First-principles data

HSE06 at r2SCAN's lattice run on zinc-blende Si0.5Ge0.5 in #216, P_Ge-O_i complex, an ordered alloy, charge -1, C2v symmetry, local vibrational mode: the highest of 8, an asymmetric Si-O-Si stretch finished: harmonic frequency calculated in the 64-atom host supercell with one k-point = 726 cm⁻¹
r2SCAN+rVV10 run on α-cristobalite SiO2(101) with 4.9 single silanols per nm², band of the bend of OH bonded to Si (mixed with the Si-O stretch of OH bonded to Si; motion of the slab's own bonds; the higher in wavenumber of 2 such; one mode per cell) at the reacting site after the step O-SiMe3* + [AlMe2(OiPr)]2 → O-Al2Me3(OiPr)2* + SiMe4 (earlier: SiMe3(NMe2) binds at O-H and loses NMe2 as HNMe2), 1.6 nm² cell (remark: such values missed their lab check in r2SCAN+rVV10; the product may have lower forms) finished: harmonic vibrational wavenumber ν̃ = 962 cm⁻¹
DFT-PBEsol run on clean (111) surface of iridium, band of the scissor of CH2 bonded to C and Ir (mixed with the bend of CH bonded to two C and Ru; one mode per cell) at the reacting site after the step Ru(EtCp)2 → C14H17Ru* + H* (Ru(EtCp)2 dissociates at a C-H bond of an ethyl's CH3), cell area 1.0 nm² (remark: such values missed their lab check in r2SCAN+rVV10; the product may have lower forms) finished: harmonic vibrational wavenumber ν̃ = 1347 cm⁻¹
rev-vdW-DF2 run on bare Ru(0001), band of the symmetric Mo-O stretch of O bonded to Mo and Ru (one mode per cell) at the reacting site before the step MoO2Cl* → MoO2* + Cl* (earlier: MoO2Cl2 dissociates at its bond to Cl), 1.0 nm² cell (remark: such values missed their lab check in r2SCAN+rVV10) finished: harmonic vibrational wavenumber ν̃ = 763 cm⁻¹